| crystal | symmetry | system | theory | resistivity ρ at 300 K [μΩ cm] | measured |
|---|---|---|---|---|---|
| Ni2Si | P4/nmm | - | PBEsol | 18.8 | Ni2Si (orthorhombic, Pnma): resistivity = 25 μΩ cm (approximate) |
| Mo2 Nb2 Ti1 | I4/mmm | - | PBEsol | 26.3 | - |
| Al1 Mo1 Ti1 Zn1 | Pmmm | - | PBEsol | 19.1 | - |
| Co2 Ge2 Y1 | I4/mmm | - | r²SCAN | 15.2 | - |
| YRu2Ga2B | P4/mmm | - | PBEsol | 28.5 | - |
| Sc2InO | R-3m | - | PBEsol | 14.3 | - |
| Al4 Nb1 Zr1 | F-43m | - | r²SCAN | 20.1 | - |
| La1 Ni1 Ru1 Si2 | I-4m2 | keeping the LaNiRuGe<sub>2</sub> lattice | r²SCAN | 27.5 | - |